- Ru(0001), with a full layer of H in fcc hollows, surface Ru atom (bonded to 3 H and 9 Ru, and to P of the adsorbate; 0.4 Å above the adsorbate-free surface's top heavy atom) beside intact adsorbed PCl3, coverage 0.99 per nm²: r²SCAN ΔSCF on r²SCAN+rVV10 geometries (remark: its lab check passed, but had no case like this) Ru 3d5/2 core-level binding energy (CLBE, Fermi-level reference, aligned to one measured peak) 280.03 eV, EB(Ru 3d5/2) − EB(substrate Ru 3d5/2) 0.03 eV, ΔBE_initial(Ru 3d5/2) vs. substrate peak -0.09 eV, final-state term of ΔEB(Ru 3d5/2) relative to the substrate peak 0.12 eV